First-principles data

HSE06 on r2SCAN geometries predicts that c-SrTiO3:Sb (Pm-3m) with Sb_Ti on 6.25% of Ti sites, 1.0×10²¹ cm⁻³ (periodic neutral impurities, r2SCAN lattice of the undoped host, spin-orbit coupling neglected) (remark: not checked against measurements; forms that distort the whole host were lower) has an εF − εc of 0.179 eV. LAK on r2SCAN geometries predicts that wurtzite CdS, space group P6₃mc (No. 186), doped with I at 2.78% of the S sites (5.5×10^20 cm^-3) (neutral dopants in a periodic supercell, lattice constants fixed at the undoped r2SCAN+rVV10 values, without SOC) (remark: not checked against measurements) has a height of the Fermi level above the conduction band bottom in the undoped crystal with the same free-electron density and a uniform neutralising background of 0.887 eV. LAK on r2SCAN geometries gives the F-43m ZnSe host with bromine incorporated at 1.56% of the selenium lattice positions (3.4×10²⁰ cm⁻³) (periodic neutral impurities, r2SCAN lattice of the undoped host, spin-orbit coupling neglected) (remark: not checked against measurements) a rigid-band Fermi level above the CBM of the pristine host at the same electron density of 0.802 eV and a N(EF) of the undoped host with rigid bands filled to the same electron concentration of 9.2e+20 per eV per cm³. r2SCAN gives In2O3 (space group Ia-3) with 4.17% of the O atoms replaced by I (1.9×10²¹ cm⁻³) (periodic neutral impurities, r2SCAN lattice of the undoped host, spin-orbit coupling neglected) (remark: not checked against measurements) a height of the Fermi level above the conduction band bottom in the undoped crystal with the same free-electron density and a uniform neutralising background of 1.702 eV. TASK on r2SCAN geometries predicts that crystalline InGaZnO4 (R3m) at a substitutional I doping level of 1.4×10²¹/cm³ (O-site fraction 2.78%) (layered crystal, Ga and Zn never sharing a layer, neutral dopant supercell, site bonded to 1 Ga and 3 Zn, cell not relaxed after doping (undoped r2SCAN lattice), no spin-orbit) (remark: not checked against measurements) has a rigid-band Fermi level above the CBM of the pristine host at the same electron density of 1.249 eV and a N(EF) of the undoped host with rigid bands filled to the same electron concentration of 2.1e+21 per eV per cm³. HSE06 on r2SCAN geometries predicts that MgZnO2 in space group Pmc2₁ doped to 1.3×10²¹ cm⁻³ with Al on the Mg sublattice (6.25% of sites) (ordered alloy phase, periodic dopants in the neutral charge state, undoped r2SCAN lattice vectors, spin-orbit effects omitted) (remark: not checked against measurements) has a rigid-band Fermi level above the CBM of the pristine host at the same electron density of 1.103 eV and a N(EF) of the undoped host with rigid bands filled to the same electron concentration of 2.2e+21 per eV per cm³. r2SCAN on r2SCAN+rVV10 geometries predicts that Re-doped 2H-MoS2 (P63/mmc) with 2% of Mo sites substituted (3.7×10²⁰ cm⁻³) (bulk layered material, ordered neutral dopants, lattice constants fixed at pristine r2SCAN+rVV10 values, SOC neglected) (remark: not checked against measurements; the sampled k-points may miss some valleys) has a height of the Fermi level above the conduction band bottom in the undoped crystal with the same free-electron density and a uniform neutralising background of 0.075 eV. LAK on r2SCAN geometries gives SiC (polytype 3C, space group F-43m, dopant Se, Si-site dopant occupancy 3.12%, concentration 1.5×10²¹ cm⁻³) (neutral dopant in a -43m configuration, repeated periodically, cell clamped at the dopant-free r2SCAN lattice, SO coupling ignored) (remark: not checked against measurements; another form is close in energy, and other methods may prefer it; the Fermi level is uncertain) an εF − εc of 0.811 eV. r2SCAN gives the F-43m CdTe host with iodine incorporated at 6.25% of the tellurium lattice positions (9.0×10²⁰ cm⁻³) (neutral dopants in a periodic supercell, lattice constants fixed at the undoped r2SCAN+rVV10 values, without SOC) (remark: not checked against measurements; the sampled k-points may miss some valleys) a height of the Fermi level above the conduction band bottom in the undoped crystal with the same free-electron density and a uniform neutralising background of 1.143 eV. HSE06 on r2SCAN+rVV10 geometries gives Cl-doped 2H-WSe2 (P63/mmc) with 2.08% of Se sites substituted (6.7×10²⁰ cm⁻³) (bulk layered material, ordered neutral dopants, lattice constants fixed at pristine r2SCAN+rVV10 values, SOC neglected) (remark: not checked against measurements) a rigid-band Fermi level above the CBM of the pristine host at the same electron density of 0.170 eV and a N(EF) of the undoped host with rigid bands filled to the same electron concentration of 6.3e+21 per eV per cm³. TASK on r2SCAN geometries predicts that crystalline InGaZnO4 (R3m) at a substitutional Lu doping level of 1.4×10²¹/cm³ (Zn-site fraction 11.1%) (crystalline, Ga and Zn in distinct layers, ordered neutral dopants, lattice constants fixed at pristine r2SCAN values, SOC neglected) (remark: not checked against measurements) has an εF − εc of 1.240 eV. LAK on r2SCAN geometries predicts that β-Ga2O3 (C2/m) with Ta on 8.33% of the Ga sites (3.2×10²¹ cm⁻³) (periodic array of neutral dopants, site beside 6 O, at the undoped r2SCAN lattice, site symmetry m, no spin-orbit coupling) (remark: not checked against measurements; dopant states pin the Fermi level, so the carrier count is an estimate) has an εF − εc of 1.522 eV. TASK on r2SCAN geometries predicts that ZnSe (F-43m) with Cl on 6.25% of the Se sites (1.4×10²¹ cm⁻³) (periodic array of neutral dopants, at the undoped r2SCAN lattice, no spin-orbit coupling) (remark: not checked against measurements; the sampled k-points may miss some valleys) has a height of the Fermi level above the conduction band bottom in the undoped crystal with the same free-electron density and a uniform neutralising background of 1.226 eV. r2SCAN gives CdTe (F-43m) with Cl on 1.56% of the Te sites (2.3×10²⁰ cm⁻³) (periodic array of neutral dopants, at the undoped r2SCAN+rVV10 lattice, no spin-orbit coupling) (remark: not checked against measurements) an εF − εc of 0.726 eV. LAK on r2SCAN geometries gives bulk GaSb (F-43m) in which Si substitutes for 6.25% of the Ga (N_Si = 1.1×10²¹ cm⁻³) (neutral dopants in a periodic supercell, lattice constants fixed at the undoped r2SCAN+rVV10 values, without SOC) (remark: not checked against measurements; the sampled k-points may miss some valleys) an εF − εc of 0.600 eV. LAK on r2SCAN+rVV10 geometries predicts that HfS2 (P-3m1) with Cl on 2.08% of the S sites (6.2×10²⁰ cm⁻³) (bulk layered crystal, periodic array of neutral dopants, at the undoped r2SCAN+rVV10 lattice, no spin-orbit coupling) (remark: not checked against measurements) has a height of the Fermi level above the conduction band bottom in the undoped crystal with the same free-electron density and a uniform neutralising background of 0.108 eV.